DFT results

tetragonal intermetallic FeIr4Zn (No. 123) by DFT (r2SCAN) (remark: not the ground state) => density of electronic states g(E) within roughly 0.2 eV on either side of the Fermi level 0.885 states/eV per atom, spin polarization ratio near the Fermi energy -2.77 %, maximum local spin moment 3.132 μ_B